Within DFT-HSE06, amorphous Ga-Zn oxide (Ga:Zn = 2:1) (remark: a learned potential made the glass; this method's gaps are too narrow, to judge by measurements; larger cells give narrower gaps) is found to have a calculated bandgap with tail states included of 3.10 eV.